Calculated properties

BaPtZn₃ (space group I4mm)
functional: DFT-PBEsol
E_f: -0.39 eV per atom

CaNbNO₂ (space group P4mm)
functional: hybrid DFT (HSE06)
E_f: -2.38 eV per atom

ScRuNiIn (space group F-43m)
functional: GAM
E_f: -0.35 eV per atom

ZrTiN₂ (space group P6̄)
functional: DFT-PBEsol
E_f: -1.51 eV per atom

Ca₄BiS₂Br (space group I4/mmm)
functional: MACE-MPA-0 (machine-learned potential)
E_f: -1.66 eV per atom

ZrTiTa₄Mo₆ (space group C2/m)
functional: DFT-PBEsol
E_f: -0.11 eV per atom

InGaAlAs3 (space group P3m1)
functional: PET-OMat-S (machine-learned potential)
E_f: -0.32 eV per atom

TaPt (space group P4/mmm)
functional: MS0
E_f: -0.75 eV per atom